Simulation summary

We ran DFT-r2SCAN on Cu on Ga's site with added H near the interface of amorphous SiO2 on amorphous InGaZnO4 (2.8 Å into the amorphous InGaZnO4 from interface 1) (remark: one site in one model; a metastable level in HSE06; the glass itself may hold the carrier; not checked against measurements) and found that its ε(+1/0) − E_VBM, a-InGaZnO₄ is 0.31 eV.